Simulation summary

Q: What does r²SCAN with spin–orbit coupling give for Li3TlCl6 (No. 146)?
A: The band gap E_g including spin-orbit coupling (r2SCAN) is 2.72 eV.

Q: What does r2SCAN give for La2IrGa (No. 11)?
A: The ⟨V_Bader⟩(La) is 24.6 Å^3, the ⟨V_Bader⟩(Ir) is 29.9 Å^3 and the ⟨V_Bader⟩(Ga) is 26.3 Å^3.

Task: estimate the r2SCAN result for MoNiSi (Pnma).
Answer: per-atom electron population of the occupied Mo(4d) states 5.4, Mo 4d-band center vs. E_F (occupied states) -2.95 eV, per-atom electron population of the occupied Ni(3d) states 8.9, Ni 3d-band center vs. E_F (occupied states) -2.62 eV, per-atom electron population of the occupied Si(3p) states 2.9 and Si 3p-band center vs. E_F (occupied states) -4.50 eV

Q: What does r2SCAN give for Ba3Au2Sn7 (No. 65)?
A: The density of states at the Fermi level is 0.42 per eV per atom.

Task: estimate the r²SCAN shifted to the HSE06 gap result for TbGaTeO6 (No. 149).
Answer: RI (long-wavelength limit) 1.86, electronic dielectric constant 3.48, real refractive index (589 nm) 1.89, Δn(λ → ∞) 0.030, birefringence (λ = 589 nm) 0.031 and Abbe number V_d 50

Q: What does HSE06 give for Ba2YWO6 (No. 166)?
A: The computed E_g^dir is 1.28 eV.

Q: What does HSE06 give for Li4CoGeO6 (C2)?
A: The computed E_g^dir is 2.86 eV.

Q: What does r²SCAN+rVV10 give for Na4HgP2 (No. 166)?
A: The bulk/shear modulus ratio is 1.98, the longitudinal sound velocity is 3.73 km s⁻¹, the v_t is 2.05 km s⁻¹, the average sound speed v_avg is 2.28 km s⁻¹, the Debye temperature θ_D is 230 K and the κ_min is 0.50 W/(m K).